Computed values

transition-state theory on rev-vdW-DF2//r²SCAN+rVV10 predicts that the etch step (*O)2SiF2 + HF(g) → (*O)SiF3 + *OH (HF breaking the Si-O back bond; once the site has reacted with 1 HF) on a-SiO2 slab carrying 1.4 free OH per nm² of surface (1.45 nm² slab cell, reaction at the Si with starting bonds of 1.58 and 1.58 Å to F and 1.59 and 1.61 Å to O, of which the 1.59 Å one is cleaved) (remark: r2SCAN+rVV10 missed its lab check on barriers; one patch of a glass that a learned potential made; one site of one small amorphous model; the surface is metastable, as it has a lower form) has a log₁₀[r(1 Torr, 25 °C)/s⁻¹] for reaction from the gas phase (r per free site) of -5.4, a log₁₀[r(1 Torr, 250 °C)/s⁻¹] for reaction from the gas phase (r per free site) of -2.2, a log₁₀[r(1 Torr, 600 °C)/s⁻¹] for reaction from the gas phase (r per free site) of -0.4, a log10 of the rate constant in s⁻¹ for reaction from the adsorbed state at 25 °C of -2.6, a log10 of the rate constant in s⁻¹ for reaction from the adsorbed state at 250 °C of 3.7 and a log10 of the rate constant in s⁻¹ for reaction from the adsorbed state at 600 °C of 7.1.
transition-state theory on r²SCAN+rVV10 gives the etch step H2O2(g) → H2O (near the surface, with no covalent bond to it) + O (on the site's own Si and its neighbour Si), with the surface's Si-Si (the named bond) parted (the first reaction of H2O2 near the Si-Si chain bond of (*Si)(*SiH)2SiF) on H-terminated Si(110) (one H per surface Si atom) (lateral cell size: 1.25 nm²) (remark: this method missed its lab check on barriers; another bond may react more easily) a log₁₀[r(1 Torr, 25 °C)/s⁻¹] for reaction from the gas phase (r per free site) of -2.9, a log₁₀[r(1 Torr, 250 °C)/s⁻¹] for reaction from the gas phase (r per free site) of -0.7, a log₁₀[r(1 Torr, 600 °C)/s⁻¹] for reaction from the gas phase (r per free site) of 0.7, a log10 of the rate constant in s⁻¹ for reaction from the adsorbed state at 25 °C of 2.7, a log10 of the rate constant in s⁻¹ for reaction from the adsorbed state at 250 °C of 6.7 and a log10 of the rate constant in s⁻¹ for reaction from the adsorbed state at 600 °C of 8.8.
transition-state theory on RPBE//r²SCAN+rVV10 gives the etch step (*N)2(*NH)SiH + H2O(g) → (*N)2SiH(OH)···*NH2 (H2O adding across the Si-N back bond (to *NH)) on (0001) β-Si3N4 bearing 6.0 Si-H bonds and 6.0 NH groups per nm² (lateral cell size: 1.50 nm²) (remark: r2SCAN+rVV10 missed its lab check on barriers) a log₁₀[r(1 Torr, 25 °C)/s⁻¹] for reaction from the gas phase (r per free site) of -26.5, a log₁₀[r(1 Torr, 250 °C)/s⁻¹] for reaction from the gas phase (r per free site) of -14.4 and a log₁₀[r(1 Torr, 600 °C)/s⁻¹] for reaction from the gas phase (r per free site) of -7.9.
transition-state theory on ωB97M-V//r²SCAN+rVV10 with a CCSD(T) cluster correction gives the reaction AlCH3(g) + H* → AlH(CH3)* (insertion in a surface bond) at a surface C atom at a step's edge on H-saturated 4H-SiC(0001) with single-bilayer steps (2.62 nm² simulation cell) (remark: not checked against measurements; a barrierless path may exist) a log10 of the gas-surface reaction rate in s⁻¹ per free site at a reactant gas pressure of 1 Torr and 1100 °C of -1.6, a log10 of the gas-surface reaction rate in s⁻¹ per free site at a reactant gas pressure of 1 Torr and 1350 °C of -0.8 and a log10 of the gas-surface reaction rate in s⁻¹ per free site at a reactant gas pressure of 1 Torr and 1600 °C of -0.1.